DFT results

MACE-MPA-0+D3(BJ) (machine-learned potential) run on CaNbSbO6 (Cm) finished: softest optical mode frequency at q = 0 (negative if unstable) = 122.9 cm^-1
DFT (PBEsol) run on In3BAs3Sb (Pm) finished: softest optical mode frequency at q = 0 (negative if unstable) = 24.71 cm^-1
r2SCAN meta-GGA run on pyrochlore Sc2Si2O7 (Fd-3m), at 2 GPa (remark: doubtful: two programs disagree under PBEsol) finished: softest optical mode frequency at q = 0 (negative if unstable) = 24.49 cm^-1
DFT-LDA run on tantalum disulphide (TaS2) (R-3m) finished: softest optical mode frequency at q = 0 (negative if unstable) = 229.2 cm^-1